First-principles data

Calculations on Si3GeSn2 (space group I-4m2) (at 3 GPa) with GFN1-xTB (tight binding) yield an average volume per atom of 24.8 A^3/atom.
With PBEsol, we obtain for orthorhombic NaH2N (+4.5% uniaxial strain along [001]) a static dielectric constant κ of 5.3.